DFT results

At the B1WC level, MgNb2S6 (C2/m) (on the lattice of MgV2S6) shows a calculated E_gap of 2.0 eV.
At the PBEsol level, In2AlP2As (P3m1, no. 156) shows a hole effective mass (harmonic mean over directions) of 0.166 m0, a VRH shear modulus G of 34.20 GPa, a Young's modulus E in the Hill approximation of 87.96 GPa, an elastic modulus C11 of 121.4 GPa and an elastic modulus C12 of 46.06 GPa.